- CdMg2O3 [#164]: DD-RSH-CAM with spin-orbit coupling theoretical band gap 4.98 eV
- magnesium orthogermanate [#227]: MPB, on r²SCAN with the gap of HSE06 minimum center-to-center spacing of two waveguides at a wavelength of 532 nm 1473 nm
- InCdAgS3 [#8]: r²SCAN+rVV10 rigidity modulus 14 GPa, E 38 GPa
- PdIn4 [P4/nbm]: optB86b-vdW atomic volume 23.7 Å3/atom
- Zr2GeTe [#194], (20-21) face: r²SCAN+rVV10 surface energy γ 1.45 J m⁻²
- chalcopyrite copper aluminium diselenide: ensemble Monte Carlo (on r²SCAN's valleys corrected by HSE06) electron peak velocity v_peak 1.88 10⁷ cm/s, field required for 90% of maximum electron velocity 20 kV/cm, μ_e along the field (Monte Carlo) 1400 cm²/(V s), field E_peak of maximum electron drift velocity 27 kV/cm, mean electron energy ⟨E⟩ (F = 20 kV/cm) 0.111 eV, transient electron drift velocity averaged over the initial 50 nm at 20 kV/cm 1.23 10⁷ cm/s
- In5RhLa [#123], (112) face: r²SCAN work function φ 3.94 eV
- ScCd3 [P63/mmc]: r²SCAN D_calc 7.52 g/cm^3, decomposition energy (negative if stable) -25 meV atom⁻¹, electronic density of states at the Fermi level N(E_F) 0.55 per eV per atom
- InGeTe3 [#162]: r²SCAN E_f -0.28 eV atom⁻¹
- AuCsSe [#63]: HSE06 with spin-orbit coupling E_inv (HSE06, negative for inverted bands) 2.88 eV, E_g (HSE06+SOC) 2.53 eV, topological bandgap E_g,topo (HSE06) 0.00 eV
- alpha-Y2Si2O7 [P-1], (001) surface: r²SCAN surface energy γ 0.82 J m⁻²
- Sr2ZnSbP [Cmc21]: r²SCAN (remark: without LO-TO splitting) ω_max(Γ) 311 cm⁻¹
- ordered Cd0.25Zn0.75S [#121], (102) face: r²SCAN+rVV10 surface energy γ 0.65 J m⁻²
- AlPdLi2 [#216], wavelength: 633, thickness: 10: r²SCAN lowest plasma energy ħω_p over all polarisations 7.63 eV, median-to-maximum ratio of the plasma frequencies along the three principal axes 1, power reflection coefficient at 633 nm 87 %, quasi-static Q_LSPR (−ε_1/ε_2) at 633 nm 3.42, CIE L* 93, a* -3
- Fe9O10 [#2]: r²SCAN+U D_calc 5.55 g/cm^3, decomposition energy (negative if stable) 42 meV atom⁻¹
- KGe2V3O9 [P63/mmc]: HSE06, on the structure from r²SCAN+U, of the electrons alone, at long wavelengths n_max − n_min 0.236, optical refractive index 1.838
- MgCsP [#129]: HSEsol, of the electrons alone, at long wavelengths n_max − n_min 0.215, optical refractive index 2.427
- ReCaN3 [#15]: r²SCAN energy of the next band above the CBM at the same k-point, relative to the CBM 0.24 eV, minimum energy spacing between the highest and second-highest valence bands near the band edge 0.00 eV, minimum eigenvalue of the hole effective-mass tensor 2.73 m_e, m_h* along the heaviest direction 3.51 m_e, magnitude of the exchange splitting of the valence band edge 0.00 eV, separation ΔE between the top valence band and the next lower band at the hole band edge 0.05 eV
- Ti5Ge2C3 [R-3m], spin-orbit: if heavy: phonons alone in r²SCAN, at 300 K phonon-limited electrical resistivity at 300 K 17.70 μΩ cm, electron λ_mfp(300 K) 10.5 nm
- SnAlCuS4 [#91]: r²SCAN+rVV10 D_calc 4.27 g/cm^3, decomposition energy (negative if stable) -20 meV atom⁻¹, cohesive energy of the solid 4.18 eV atom⁻¹; vs lab value: SnAlCuS4 (α, cubic): density 4.08 g/cm³ (direct density measurement)
- Mo4Ti [#87]: r²SCAN rigidity modulus 94 GPa, E 248 GPa
- lacunar spinel Nb4GaSe8, (311) face: r²SCAN surface energy γ 0.47 J m⁻²
- In2TeSe4 [I4/m]: r²SCAN+rVV10 highest principal lattice thermal conductivity (LTC) at 300 K from an r2SCAN phonon BTE calculation 3.85 W m-1 K-1
- CoCa4O6 [#167]: r²SCAN+U atomic volume 12.1 Å3/atom